At the r2SCAN+rVV10 level, amorphous Hf<sub>0.82</sub>Al<sub>0.18</sub>O<sub>1.91</sub> (remark: a learned potential made the glass; this method failed its lab check; its conductivities tend to be low) shows an Allen-Feldman thermal conductivity at 300 K of 0.865 W m-1 K-1 and a thermal diffusivity α at 300 K of 0.338 mm²/s.
According to r2SCAN+rVV10, amorphous Ti63Al20La17 oxide (remark: a learned potential made the glass; this method failed its lab check; its conductivities tend to be low) has an Allen-Feldman thermal conductivity at 300 K of 1.05 W m-1 K-1 and a thermal diffusivity α at 300 K of 0.418 mm²/s.